When a defect pair of an In substitutional on Ga and the O vacancy in β-gallium sesquioxide (charge +1, spin 1/2, on the Ga site with 4 O at a mean 1.84 Å and the O site with 3 Ga at a mean 1.91 Å, about Cs symmetry, nucleus: Ga with 6 O at 1.92 to 2.08 Å, 3.53 Å from the atom with the most spin, mean of 2 alike) is calculated with HSE06 (remark: this charge is never the stable one), the nuclear quadrupole coupling constant (NQCC) of gallium-69 is 12.5 MHz, the asymmetry of the EFG tensor is 0.31, the local spin population from Voronoi analysis is 0.002 electrons, the atomic s spin population ρ_s (PAW sphere) is 0.001 electrons, the N_p↑ − N_p↓ in the atom's PAW sphere is 0.001 electrons and the d-projected spin magnetization within the atom's PAW sphere is 0.001 electrons.

When a defect pair of a Mg substitutional on Ga and an interstitial F atom in gallium mononitride (GaN) (charge -1, spin 1/2, about Cs symmetry, nucleus: Ga with 4 N at 1.89 to 1.96 Å, 1.89 Å from the atom with the most spin) is calculated with PBEsol on HSE06 geometries, the nuclear quadrupole coupling constant (NQCC) of gallium-69 is 18.6 MHz and the local spin population from Voronoi analysis is 0.002 electrons.